First-principles data

DFT-HSE06 predicts that a C vacancy with added 3 H near the interface of nitrided SiO2 on the polar faces of 4H-SiC (interface 1 of nitrided SiO2 on Si-face 4H-SiC (0001), 3.8 Å into the 4H-SiC) (remark: one site in one model; this method missed its lab check) has a (+3/+1) charge transition level above the VBM of 4H-SiC of 0.11 eV, a (+1/0) charge transition level above the VBM of 4H-SiC of 2.05 eV and a (0/-1) charge transition level above the VBM of 4H-SiC of 2.54 eV.